formula; symmetry; system; theory; WF [eV]
SrAgIn2; R-3m; (11-20) surface, 9.3 Å film; optPBE-vdW; 3.87
tetragonal RhCo intermetallic; No. 123; (110)-oriented surface, 9.2 Å slab; BEEF-vdW; 4.92
cubic Sc₆Si₂C; No. 225; (111)-oriented surface, 10.0 Å slab; HSE12s; 3.78
tetragonal magnesium lanthanum iridium germanide MgLaIrGe₂; No. 119; (100)-oriented surface, 8.3 Å slab; GGA-PBEsol; 3.44